Simulation summary

Task: estimate the HSEsol result for CoRuV$_{2}$ (P4/mmm, #123) (remark: doubtful: the cells may be in different spin or electronic states, so their differences needn't come from the stated change).
Answer: mixing enthalpy with respect to Pm-3m VRu and Pm-3m VCo -47.53 meV per atom

Task: estimate the DFT-PBEsol result for CoRu$_{3}$V$_{4}$ (Im-3m, #229).
Answer: mixing enthalpy with respect to Pm-3m VRu and Pm-3m VCo -1.230 meV per atom, Poisson's ratio ν$_{H}$ in the Hill approximation 0.351, polycrystalline longitudinal elastic wave velocity v$_{l}$ 6.383 km s⁻¹, shear sound speed (polycrystalline) 3.061 km s⁻¹ and elastic-constant Debye temperature T$_{D}$ 437.8 K